Simulation summary

| crystal | space group | case | method | result |
|---|---|---|---|---|
| Ba$_{2}$ZrSnO$_{6}$ (barium zirconium tin oxide) | P4/mmm | - | DFT (PBEsol) | volume per atom 14 Å³ per atom |
| B$_{3}$Al$_{3}$N$_{4}$P$_{2}$ | Cm | - | DFT (PBEsol) | volume per atom 11 Å³ per atom |
| cubic SrZrO$_{3}$ | - | - | LAK | frequency of the lowest Γ-point optical mode (negative values denote imaginary frequencies) -54.94 cm-1 |
| antifluorite Li$_{2}$Se | - | - | vdW-DF-C09 | computed E$_{g}$ 3.2 eV |
| Li$_{2}$SrSiO$_{4}$ | P3$_{1}$21 | - | DFT (PBEsol) | volume per atom 11 Å³ per atom |
| Ba$_{2}$FeTl$_{2}$O$_{6}$ (barium iron thallium oxide) | I4/mmm | - | PBE+U | formation energy from the elements -1.9 eV atom⁻¹ |
| Sn$_{2}$Ge$_{3}$Si$_{3}$ | Cm | uniaxial strain ∥ [001]: +1.6% | DFT-LDA | volume per atom 24 Å³ per atom |
| PbTiO$_{3}$ (lead titanium oxide) | Amm2 | +2% (001) biaxial strain, out-of-plane dimension fixed | DFT (PBE) | computed minimum vertical band gap 2.659 eV |